DFT results

Q: What does r²SCAN+D3(BJ) give for CdCl2 (space group P-4m2)?
A: The CBM effective mass is 0.37 m_e.

Q: What does PBE+D3(BJ) give for monoclinic GeSiAs2O (space group Cc, #9)?
A: The CBM effective mass is 0.35 m_e.

Q: What does DFT-PBE give for a sheet of SnPtS4?
A: The CBM effective mass is 0.54 m_e.

Task: estimate the WC result for triclinic Li3Ga2AlSO5 (space group P1, #1).
Answer: CBM effective mass 0.38 m_e

Task: estimate the DFT (r2SCAN) result for monoclinic In4GaAlN6 (space group Cm, #8).
Answer: CBM effective mass 0.11 m_e

Task: estimate the DFT-PBE result for tetragonal MgCdZn2O4 (space group I-42m, #121).
Answer: CBM effective mass 0.18 m_e

Q: What does DFT (LDA) give for monoclinic Cd3Zn5S8 (space group Pm, #6)?
A: The CBM effective mass is 0.15 m_e.

Q: What does DFT-PBE give for LaYNb2O8 (space group C2)?
A: The CBM effective mass is 1.27 m_e.

Task: estimate the PBE+D3(BJ) result for a sheet of monoclinic HfSSe (space group C2/m, #12) (3-layer-thick film) (remark: doubtful).
Answer: CBM effective mass 0.33 m_e

Task: estimate the GLLB-SC result for trigonal Zn2SeTe (space group P3m1, #156).
Answer: CBM effective mass 0.12 m_e

Q: What does DFT-PBE give for monoclinic BaSr3Mg2P3Cl3 (space group Cm, #8)?
A: The CBM effective mass is 0.32 m_e.

Q: What does DFT (r2SCAN) give for monoclinic BeAl2O4 (space group P21/m, #11)?
A: The CBM effective mass is 0.45 m_e.

Q: What does DFT-PBEsol give for trigonal CdMnTe2 (space group P3m1, #156) (remark: not the ground state; doubtful: the gap is so narrow that the bands may be inverted)?
A: The CBM effective mass is 1.06 m_e.

Q: What does DFT-PBE give for a sheet of monoclinic Sn2Ge2SSe3 (space group Pm, #6) (2-layer-thick film)?
A: The CBM effective mass is 0.25 m_e.

Task: estimate the PBE+D3(BJ) result for a sheet of monoclinic WMoS3Se (space group Cm, #8) (2-layer-thick film) (remark: doubtful).
Answer: CBM effective mass 0.80 m_e

Q: What does DFT-PBE give for tetragonal BaTeO4 (space group I41/a, #88)?
A: The CBM effective mass is 0.51 m_e.

Q: What does DFT-PBE give for monoclinic SnGe2Si5 (space group Cm, #8) (remark: doubtful: the gap is so narrow that the bands may be inverted)?
A: The CBM effective mass is 0.20 m_e.

Task: estimate the rVV10+U result for tetragonal AgBiMo2O8 (space group I-4, #82).
Answer: CBM effective mass 1.65 m_e

Task: estimate the DFT (r2SCAN) result for HfZrO4 (space group I41/a).
Answer: CBM effective mass 0.90 m_e

Q: What does rSCAN give for orthorhombic Ga4As3Sb (space group Pmm2, #25)?
A: The CBM effective mass is 0.04 m_e.

Q: What does vdW-DF-C09 give for Hf2ZrS4TeSe (space group Cm) (remark: doubtful)?
A: The CBM effective mass is 0.51 m_e.

Q: What does DFT-PBEsol give for HfZrGe2O8 (space group Cm)?
A: The CBM effective mass is 0.53 m_e.

Q: What does PBE+D3(BJ) give for a sheet of 1T-HfS2 (space group P-3m1) (2 layers)?
A: The CBM effective mass is 0.43 m_e.

Q: What does DFT-PBEsol give for Pb2WO5 (space group C2/m)?
A: The CBM effective mass is 0.85 m_e.